DFT results

Calculations on YRhSn2 (space group Cmcm) with r²SCAN yield a mean Bader charge (Y) of 1.64 e, a mean Bader charge (Rh) of -1.21 e and a mean Bader charge (Sn) of -0.21 e.
With r²SCAN, we obtain for tetragonal CuAu2Zn (space group No. 139) a mean Bader charge (Cu) of 0.35 e, a mean Bader charge (Au) of -0.50 e and a mean Bader charge (Zn) of 0.66 e.
With r2SCAN+rVV10, we obtain for C28H24Co2N6O12 (space group P-1) a mean Bader charge (N) of -1.31 e, a mean Bader charge (H) of 0.28 e, a mean Bader charge (Co) of 1.32 e, a mean Bader charge (C) of 0.47 e and a mean Bader charge (O) of -1.24 e.
Calculations on I-AuBr with r2SCAN+rVV10 yield a mean Bader charge (Au) of 0.20 e and a mean Bader charge (Br) of -0.20 e.
With r²SCAN, we obtain for tetragonal Sc2ZrIr9 (space group No. 123) a mean Bader charge (Sc) of 1.64 e, a mean Bader charge (Zr) of 1.86 e and a mean Bader charge (Ir) of -0.57 e.
Calculations on monoclinic Ba2PmBiO6 (space group No. 12) with r²SCAN yield a mean Bader charge (Ba) of 1.59 e, a mean Bader charge (Pm) of 2.17 e, a mean Bader charge (Bi) of 2.59 e and a mean Bader charge (O) of -1.32 e.
With r²SCAN, we obtain for tetragonal ScHfZn2 (space group No. 123) a mean Bader charge (Sc) of 1.42 e, a mean Bader charge (Hf) of 1.07 e and a mean Bader charge (Zn) of -1.25 e.
Calculations on rhombohedral Ta2V3Ru (space group No. 166) with r²SCAN yield a mean Bader charge (Ta) of 0.57 e, a mean Bader charge (V) of 0.29 e and a mean Bader charge (Ru) of -2.02 e.
Calculations on calcium vanadate fluorapatite (Ca5V3O12F) with r²SCAN yield a mean Bader charge (Ca) of 1.65 e, a mean Bader charge (V) of 2.23 e, a mean Bader charge (O) of -1.17 e and a mean Bader charge (F) of -0.86 e.
Calculations on Rb2Au2ZrTe4 (space group C222) with r2SCAN+rVV10 yield a mean Bader charge (Rb) of 0.80 e, a mean Bader charge (Au) of -0.41 e, a mean Bader charge (Zr) of 1.69 e and a mean Bader charge (Te) of -0.62 e.
Calculations on rhombohedral RbLiGa2Cl8 (space group No. 148) with r2SCAN+rVV10 yield a mean Bader charge (Rb) of 0.89 e, a mean Bader charge (Li) of 0.92 e, a mean Bader charge (Ga) of 1.65 e and a mean Bader charge (Cl) of -0.64 e.
Calculations on tetragonal ScAg4 (space group No. 139) with r²SCAN yield a mean Bader charge (Sc) of 1.58 e and a mean Bader charge (Ag) of -0.40 e.
Calculations on monoclinic Li2La3In4 (space group No. 12) with r²SCAN yield a mean Bader charge (Li) of 0.84 e, a mean Bader charge (La) of 1.17 e and a mean Bader charge (In) of -1.30 e.
With r2SCAN+rVV10, we obtain for orthorhombic NbSbTe4 (space group No. 36) a mean Bader charge (Nb) of 1.28 e, a mean Bader charge (Sb) of 0.32 e and a mean Bader charge (Te) of -0.40 e.
Calculations on Ca8PdAu5 (space group I-4) with r²SCAN yield a mean Bader charge (Ca) of 1.36 e, a mean Bader charge (Pd) of -1.91 e and a mean Bader charge (Au) of -1.79 e.
Calculations on Zn3(PO4)2 (space group P-1) with r²SCAN yield a mean Bader charge (Zn) of 1.43 e, a mean Bader charge (P) of 3.87 e and a mean Bader charge (O) of -1.51 e.
Calculations on orthorhombic Ti3Ni2Ir (space group No. 65) with r²SCAN yield a mean Bader charge (Ti) of 1.40 e, a mean Bader charge (Ni) of -1.20 e and a mean Bader charge (Ir) of -1.80 e.
Calculations on orthorhombic CaLaSi (space group No. 62) with r²SCAN yield a mean Bader charge (Ca) of 1.25 e, a mean Bader charge (La) of 1.11 e and a mean Bader charge (Si) of -2.36 e.
With r2SCAN+rVV10, we obtain for MgZnSnSe4 (space group I-4) a mean Bader charge (Mg) of 1.64 e, a mean Bader charge (Zn) of 0.80 e, a mean Bader charge (Sn) of 1.28 e and a mean Bader charge (Se) of -0.93 e.
Calculations on monoclinic RbTlCuBr4 (space group No. 4) with r2SCAN+U+rVV10 yield a mean Bader charge (Rb) of 0.84 e, a mean Bader charge (Tl) of 0.72 e, a mean Bader charge (Cu) of 0.74 e and a mean Bader charge (Br) of -0.58 e.
Calculations on tetragonal La2MgS4 (space group No. 122) with r²SCAN yield a mean Bader charge (La) of 1.91 e, a mean Bader charge (Mg) of 1.71 e and a mean Bader charge (S) of -1.38 e.
Calculations on orthorhombic Tl2IF (space group No. 62) with r2SCAN+rVV10 yield a mean Bader charge (Tl) of 0.70 e, a mean Bader charge (I) of -0.59 e and a mean Bader charge (F) of -0.80 e.
Calculations on tetragonal YAg2Ge2 (space group No. 139) with r²SCAN yield a mean Bader charge (Y) of 1.73 e, a mean Bader charge (Ag) of -0.24 e and a mean Bader charge (Ge) of -0.63 e.
With r²SCAN, we obtain for triclinic KCu(SO4)2 (space group No. 2) a mean Bader charge (K) of 0.91 e, a mean Bader charge (Cu) of 1.41 e, a mean Bader charge (S) of 4.06 e and a mean Bader charge (O) of -1.30 e.